DFT results

Crystal & Symmetry & System & Method & Remark & Result \\
\hline
wurtzite GaN & - & ($\mathrm{Mg_{Ga}}$–$\mathrm{Si_{Ga}}$) defect complex, charge 0, C1 symmetry, local vibrational mode: the 7th highest of 9, in a phonon gap & r²SCAN & - & fractional contribution of the defect's silicon atom to the kinetic energy of the mode 0.31; squared amplitude of the normalized mass-weighted eigenvector on a Mg atom close to the defect 0.20; modal KE fraction (N neighbour, 1.74 Å from defect Si) 0.09; mode kinetic energy fraction on N at 1.79 Å from the defect Si atom (higher value of 2 such neighbors) 0.05; modal KE fraction (N neighbour, 1.78 Å from defect Si) 0.05; proportion of the vibrational mode's kinetic energy carried by an N neighbour 1.79 Å away from the Si of the defect (lesser share of 2 such neighbours) 0.05 \\
4H-SiC & P63mc & As on Si's site next to Mg on Si's site, 4H polytype, charge -1, C1 symmetry, local vibrational mode: the highest of 5, mostly of atoms other than the defect's Mg & r²SCAN & the structure may be metastable in r2SCAN; may lie within the host's longitudinal optical band & kinetic energy fraction of the mode localized on a C neighbor at 2.06 Å from the defect Mg 0.30; kinetic energy fraction of the mode localized on a C neighbor at 2.07 Å from the defect Mg 0.29 \\
cubic In$_2$O$_3$ & - & ($\mathrm{Si_{In}}$–$\mathrm{Si_{In}}$) defect complex, charge +2, C1 symmetry, local vibrational mode: the 4th highest of 8 found about its light atoms & r²SCAN & further local modes may be missing & modal KE fraction (O neighbour, 1.69 Å from defect Si) 0.44; modal KE fraction on the defect Si with the smaller d$_{min}$(Si–O) 0.24; fraction of the mode's kinetic energy on the defect Si atom that is farther from its nearest O 0.08; modal KE fraction (O neighbour, 1.68 Å from defect Si) 0.08; modal KE fraction (O neighbour, 1.67 Å from defect Si) 0.05; modal KE fraction (O neighbour, 1.70 Å from defect Si) 0.02 \\
zincblende InP & F$\bar{4}$3m & ($\mathrm{Mg_{In}}$–$\mathrm{P_{In}}$) defect complex, charge 0, C1 symmetry, local vibrational mode: the 11th highest of 12 found about its light atoms, in a phonon gap & r²SCAN & further local modes may be missing & fraction of the mode's kinetic energy on one P atom 2.31 Å from the defect P atom 0.03; fractional contribution of a nearby indium atom to the kinetic energy of the mode (2nd highest of 3 such contributions) 0.03; fraction of the mode's kinetic energy on a nearby In atom (3rd largest contribution among 3 such atoms) 0.03; fraction of the mode's kinetic energy on one P atom 2.25 Å from the defect P atom 0.03; tilt of the defect P atom's oscillation direction away from ⟨111⟩ 15 ° \\
hexagonal GeO$_2$ & - & ($\mathrm{P_{Ge}}$–$\mathrm{V_{Ge}}$) defect complex, charge -1, C1 symmetry, local vibrational mode: the 6th highest of 6 found about its light atoms, mostly of atoms other than the defect's P and O, in a phonon gap & r²SCAN & further local modes may be missing & modal KE fraction (O neighbour, 1.59 Å from defect P) 0.30; modal KE fraction (O neighbour, 1.56 Å from defect P) 0.26; squared amplitude of the normalized mass-weighted eigenvector on a Ge atom close to the defect 0.08; fractional contribution of the defect's phosphorus atom to the kinetic energy of the mode 0.08; modal KE fraction (O neighbour, 1.46 Å from defect P) 0.04; modal KE fraction (O neighbour, 1.60 Å from defect P) 0.04 \\